DFT results

[vdW-DF-cx] Rh6BSn4 [P63/mmc], neutral Sn vacancy (site 1 of 3), 44-atom cell: electronic density of states near the Fermi level (within about 0.4 eV) = 0.461 states/eV per atom
[SCAN] Heusler NbRu2Al, substitutional Bi on the Al site, 1 of 8 replaced: electronic density of states near the Fermi level (within about 0.4 eV) = 0.619 states/eV per atom
[mBEEF] monoclinic Au1 Se1 Te1 [P2/c]: electronic density of states near the Fermi level (within about 0.4 eV) = 0.314 states/eV per atom
[PBEsol] hexagonal Co7 Ge4 [P-6m2], V_Co[0] (site 2 of 4), 33 atoms per supercell: electronic density of states near the Fermi level (within about 0.4 eV) = 1.062 states/eV per atom, spin polarization near the Fermi level = -36.31 %, total spin moment per cell = 10.53 μB, highest spin moment of any atom = 1.194 μB
[rSCAN] triclinic C1 Si7 Sn8 [P1], Sn_Si[0] (site 7 of 7), 32 atoms per supercell: electronic density of states near the Fermi level (within about 0.4 eV) = 0.133 states/eV per atom
[PBEsol] hexagonal Ga1 O2 Pd1 [P6_3/mmc], H_i[0], 32 atoms per supercell: electronic density of states near the Fermi level (within about 0.4 eV) = 0.173 states/eV per atom
[PBEsol] tetragonal ordered ScPt5Si0.5Ge0.5 [I4/mmm]: electronic density of states near the Fermi level (within about 0.4 eV) = 0.382 states/eV per atom, isotropic shear modulus μ (Hill approximation) = 94.09 GPa, polycrystalline Young's modulus (Hill) = 247.6 GPa, max. Γ phonon freq. (computed cell) = 358.2 cm^-1, mixing enthalpy with respect to P4/mmm ScPt5Si and P4/mmm ScPt5Ge = 3.730 meV per atom, Hill-averaged Poisson ratio = 0.316
[mBEEF] monoclinic Au5 In2 [C2/c]: electronic density of states near the Fermi level (within about 0.4 eV) = 0.272 states/eV per atom